{"formula": "gas-phase oxidative addition Pt(CH3)2(cod) + HF → PtH(CH3)2(cod)F", "case": "cod: 1,5-cyclooctadiene", "xc": "ωB97X-D3(BJ)", "remark": "the path may end in a higher isomer of the product", "ΔrS(298 K, 1 bar) [J/(mol K)]": -138.4, "ΔZPVE from reactants to products [kJ/mol]": 10.6}
{"formula": "vapor-phase ligand metathesis of RuF5 with SiCl4 giving RuClF4 and SiCl3F", "xc": "ωB97X-D3(BJ)", "ΔrS(298 K, 1 bar) [J/(mol K)]": 8.8, "ΔZPVE from reactants to products [kJ/mol]": 0.9}
{"formula": "gas-phase proton-transfer reaction HfCl2I2 + HI → HfClI3 + HCl", "xc": "ωB97X-D3(BJ)", "ΔrS(298 K, 1 bar) [J/(mol K)]": -9.7, "ΔZPVE from reactants to products [kJ/mol]": 2.2}
{"formula": "gas-phase silyl group transfer between Rh(CH2CHCH2)3 and Si2Cl6 producing Rh(CH2CHCH2)2(SiCl3) and SiCl3CH2CHCH2", "xc": "ωB97X-D3(BJ)", "ΔrS(298 K, 1 bar) [J/(mol K)]": 23.2, "ΔZPVE from reactants to products [kJ/mol]": -0.9}
{"formula": "gas-phase oxidative addition Ir(EtCp)(CO) + CH4 → IrH(EtCp)(CH3)(CO)", "xc": "ωB97X-D3(BJ)", "ΔrS(298 K, 1 bar) [J/(mol K)]": -167.0, "ΔZPVE from reactants to products [kJ/mol]": 7.6}
{"formula": "gas-phase abstraction Ti(CH3)2Cp2 + Cl → Ti(CH2)(CH3)Cp2 + HCl", "xc": "ωB97X-D3(BJ)", "ΔrS(298 K, 1 bar) [J/(mol K)]": 29.7, "ΔZPVE from reactants to products [kJ/mol]": -16.1}
{"formula": "the gas-phase abstraction Ti(CH3CH(CH3)O)4 + OH → Ti(CH3CH(CH3)O)3(CH3C(CH3)O) + H2O", "xc": "ωB97X-D3(BJ)", "ΔrS(298 K, 1 bar) [J/(mol K)]": 15.2, "ΔZPVE from reactants to products [kJ/mol]": -2.8}
{"formula": "gas-phase proton-transfer reaction SiF2I2 + HI → SiFI3 + HF", "xc": "ωB97X-D3(BJ)", "ΔrS(298 K, 1 bar) [J/(mol K)]": -8.5, "ΔZPVE from reactants to products [kJ/mol]": 4.9}